Q: What does r²SCAN on HSE06 geometries give for the (Mn$_{Ga}$–N$_{i}$) defect complex in alpha-GaN (charge -1, spin 2, about Cs symmetry, nucleus: Ga with 4 N at 1.92 to 1.96 Å, 3.19 Å from the atom with the most spin, mean of 2 alike)?
A: The ⁶⁹Ga quadrupolar coupling constant C$_{Q}$ is -13.0 MHz and the N↑ − N↓ in the atom's Voronoi cell is 0.008 electrons.